Computed values

interstitial O near the interface of amorphous Al2O3 on bixbyite In2O3(001), 0.0 Å into the amorphous Al2O3 from interface 2, bonded to 2 Al + 1 O at charge +2, bonded to 4 In at charge -2 by HISS (remark: one site in one model; not converged with the cell's size; the same calculation in HSE06 missed its lab check) => position of the +2/0 defect level above the bixbyite In₂O₃ valence band maximum 1.77 eV